Calculated properties

Within r²SCAN+SOC, V4WRu (space group Cmmm, #65) is found to have a formation energy of -0.2 eV per atom.

A two-dimensional crystal of PtPdTe3S was studied in r²SCAN+rVV10 (remark: doubtful), where its work function equals 4.4 eV.

MgCdTe2 (space group C2/m, #12) was studied in PBEsol, where its volume equals 26 Å³ per atom.

Germanium-site lead in stannite copper cadmium germanium selenide (space group I-42m, #121) (1 of 8 replaced) was studied in r²SCAN+SOC (remark: doubtful: it includes the strain energy of another functional's geometry), where its substitution energy equals 0.5 eV.

MgRhCuSn (space group F-43m, #216) was studied in r2SCAN, where its volume equals 16 Å³ per atom.

Within PBEsol, V2CuGa (010) (space group P2_1/m, #11) (d_slab = 7.8 Å) is found to have a work function of 4.1 eV.

Within r2SCAN, Au5Ag4Zn4 (110) (space group I4/m, #87) (d_slab = 7.1 Å) (remark: doubtful) is found to have a density of states within about 0.2 eV of the Fermi level of 0.276 states/eV per atom.

Within r2SCAN, the (010) surface of UCoGe (space group Pnma) (8.7 Å film) (remark: doubtful) is found to have a density of states within about 0.2 eV of the Fermi level of 0.926 states/eV per atom, a spin polarisation near the Fermi level of 34.91 % and a largest spin moment on one atom of 2.098 μB.

Zr4ZnGa (101) (space group P4/mcc, #124) (d_slab = 6.1 Å) was studied in r²SCAN+SOC, where its density of states within about 0.2 eV of the Fermi level equals 1.105 states/eV per atom.

Within r²SCAN+D3(BJ), a two-dimensional crystal of InSnSe3 (space group P-31m, #162) (1L) is found to have an ionization energy of 5.9 eV.

Within HSE06, CaRh2Si2 (100) (space group I4/mmm, #139) (d_slab = 4.0 Å) (remark: doubtful) is found to have a density of states within about 0.2 eV of the Fermi level of 0.435 states/eV per atom.

Sb4CuNiC2S4 (space group Cm, #8) was studied in PET-OMat-S (machine-learned potential), where its elastic Debye temperature equals 232.4 K.

Neutral hydrogen at an interstitial site in RbScCr2O8 (space group C2/m, #12) (48-atom supercell) was studied in PBEsol, where its net spin moment of the cell equals 1 μB and its largest spin moment on one atom equals 0.576 μB.

Within r²SCAN+SOC, Ag2CuInSe4 (100) (space group I-42m, #121) (d_slab = 3.6 Å) is found to have an electron affinity of 5.7 eV.

A neutral Al vacancy (4-fold site) in ZnAl5S8 (space group I-4m2) (28-atom cell, from the pure elements) was studied in BEEF-vdW (remark: doubtful: it includes the strain energy of another functional's geometry), where its formation energy equals 0.0 eV.

The (11-20) surface of LaHfGe3 (space group P63/mmc) (9.6 Å film) was studied in HSE06, where its theoretical band gap equals 0.0 eV.

The (10-10) surface of kotulskite (PdTe) (space group P63/mmc) (14.4 Å film) was studied in PBEsol, where its surface energy equals 0.6 J/m².

Ni2CuSb (110) (space group Fm-3m, #225) (d_slab = 4.2 Å) was studied in r2SCAN, where its mean distance to the nearest neighbour equals 2.456 Å, its distance between the film's outermost nuclei equals 2.599 Å and its shortest distance between two atoms equals 2.427 Å.

Within PBEsol, ZnTa2N4 (space group Fd-3m, #227) is found to have a longitudinal speed of sound in a polycrystal of 6.264 km/s, a transverse speed of sound in a polycrystal of 3.519 km/s and an elastic Debye temperature of 512.6 K.

NdNi2P2 (space group I4/mmm) was studied in HSEsol, where its density of states within about 0.2 eV of the Fermi level equals 0.226 states/eV per atom, its spin polarisation near the Fermi level equals -3.79 % and its largest spin moment on one atom equals 3.005 μB.

Within r²SCAN+rVV10, ZrMoTe4 (space group Cm, #8) is found to have a density of states within about 0.2 eV of the Fermi level of 0.505 states/eV per atom.

Within MVS, CrRh8 (space group I4/mmm, #139) is found to have a density of states within about 0.4 eV of the Fermi level of 1.101 states/eV per atom.

MoRh2Zn (space group P4/mmm) was studied in PET-OMAD-S (machine-learned potential), where its elastic constant C44 equals 138.2 GPa, its Poisson's ratio (Hill average) equals 0.288, its longitudinal speed of sound in a polycrystal equals 5.709 km/s, its transverse speed of sound in a polycrystal equals 3.117 km/s and its elastic Debye temperature equals 432.1 K.

Neutral antisite carbon on the nitrogen sublattice (site 1 of 3) in Ta4WC2N3 (space group Cm, #8) (30-atom supercell) was studied in r²SCAN+SOC, where its density of states within about 0.4 eV of the Fermi level equals 0.361 states/eV per atom.